Formula, Space group, Functional, Average distance from the Se site to its first coordination shell [Å]
Au2AsPSe8, C2, r²SCAN, 2.325
Rb2ThAu2Se4 (rubidium thorium gold selenide), No. 12, r²SCAN, 2.576
Ba2CaNbSe6 (barium calcium niobium selenide), No. 12, r²SCAN, 2.574
Li2Se3Si, No. 9, r²SCAN, 2.292
NaSe (sodium selenide), No. 12, HSE06, 2.397
TiSe2 (titanium selenide), No. 14, r²SCAN, 2.631
WSe3 (tungsten selenide), No. 14, GGA-PBEsol, 2.467
InTaSe4, P2/c, r²SCAN, 2.618
AuAgSe4, P2/c, r²SCAN, 2.627
YNbSe4, C2/c, r²SCAN, 2.539
BiInSb2Se6, No. 8, r2SCAN+D3(BJ), 2.889